Computed values

According to r2SCAN, B on N's site next to interstitial H in h-BN (P63/mmc) (at the measured lattice, charge -1) (remark: such values missed their lab check, which had only other elements) has an initial-state B 1s core-level binding energy shift relative to the pristine crystal for an atom 0.6 Å from the defect center of -6.31 eV, an initial-state B 1s core-level binding energy shift relative to the pristine crystal for an atom 1.4 Å from the defect center of -2.10 eV, an initial-state B 1s BE shift vs. the perfect crystal (avg. of 2 atoms, 1.9 Å from defect center) of -2.81 eV, an initial-state B 1s core-level binding energy shift relative to the pristine crystal for an atom 2.6 Å from the defect center of -0.57 eV, an initial-state B 1s BE shift vs. the perfect crystal (avg. of 2 atoms, 3.3 Å from defect center) of -0.56 eV and an initial-state B 1s core-level binding energy shift relative to the pristine crystal for an atom 3.4 Å from the defect center of -0.93 eV.